MnCrNb2 (space group No. 225) was studied in r²SCAN (remark: doubtful: the reference from which the result counts may be unsound), where its formation enthalpy equals 0.10 eV per atom.